Task: estimate the r²SCAN+rVV10 result for a 180° domain wall on the (100) plane of Pca2_1 ZrO2 (with the tetragonal pattern reversed and the polar layers in register, strained across the polar axis by -3% along a and 0% along b).
Answer: l_av(Zr), domain interior 2.146 angstrom, mean bond length of Zr at the wall 2.157 angstrom and mean zirconium bond length at the transition state of the moving domain wall 2.147 angstrom